Simulation summary

Crystal & Space group & Theory & Intensity reflection coefficient at 450 nm [%] & Intensity reflection coefficient at 550 nm [%] & Intensity reflection coefficient at 633 nm [%] & Intensity reflection coefficient at 650 nm [%] \\
\hline
Ca2RhGa & R3m & r2SCAN+rVV10 & 55 & 47 & 51 & 49 \\
YScRh & P2$_1$/m & r²SCAN & 47 & 41 & 50 & 53 \\